{"compound": "InCo3BiS2", "space_group": "R-3m", "system": "-1.5% biaxial strain in the (0001) plane", "method": "PBEsol", "magnetic moment [Bohr magnetons per atom]": 0.11}
{"compound": "AlInGa2O6", "space_group": "R3", "method": "PBE", "computed smallest valence-to-conduction band gap at the same k-point [eV]": 2.902}